r2SCAN+rVV10 predicts that a free-standing HfO2 slab (parent phase: polar orthorhombic Pca21, orientation: (011), cation layers: 6) (spontaneous polarization along c, positive termination gains 1 F⁻ and negative termination has 1 O swapped for F, both per 37 Å²) (remark: not checked against measurements) has a diagonal component of the surface stress tensor along the 5.22 Å cell edge (tension positive) of -0.24 N/m, a surface stress perpendicular to the 5.22 Å cell edge (tensile positive) of 3.85 N/m and a magnitude of the surface stress fxy (x along the 5.22 Å cell edge) of 0.07 N/m.